Formula & Case & Theory & Remark & Result \\
\hline
m-HfO$_2$ & nearest-neighbor N$_{O}$–Y$_{Hf}$ pair, charge -1, spin 1/2, on the O site with 4 Hf at a mean 2.20 Å, about C1 symmetry, nucleus: O with 4 Hf at 2.12 to 2.30 Å, 2.6 Å from the atom with the most spin & HSE06 & this charge is never the stable one & spin-up minus spin-down p occupation in the atom's PAW sphere 0.025 electrons \\
SiHI$_2$ adsorbed on the N(CH$_3$)$_2$-precovered Si-terminated TaSi$_2$(10-12) surface (3.9 N(CH$_3$)$_2$/nm²) & 1.53 nm² surface supercell & RPBE//rev-vdW-DF2 & the same calculation in rev-vdW-DF2 missed its lab check on clean surfaces; the layer rearranges into a higher form than its reference, and a lower one may exist; an adsorbed state may be short-lived & ΔE$_{ads}$ relative to the clean surface (positive = weaker adsorption) 1.95 eV \\